Formula & Symmetry & Theory & Calculated direct band gap [eV] \\
\hline
Al$_2$Ga$_6$Se$_5$S$_3$ & P3m1, no. 156 & WC & 1.356 \\